DFT results

We ran PBEsol on the band of the symmetric Ru-N stretch of N bonded to C and three Ru (mixed with the motion of the slab's own bonds; one mode per cell) at the reacting site after the step NMe2* → NMe* + CH3* (earlier: NMe2 is adsorbed alone) on bare (0001)-oriented Ru (1.0 nm² cell) (remark: not checked against measurements; the product may have lower forms) and found that its IR intensity per cell from the dynamic dipole normal to the surface is 0.0 km/mol.
When a 2-atom Sb cluster on bare β-Si3N4(0001) (unreacted with the surface) is calculated with r²SCAN+rVV10 (remark: this method missed its lab check; the surface is metastable, as it has a lower form), the flat-lying to heaped or upright conversion energy is 3.24 eV.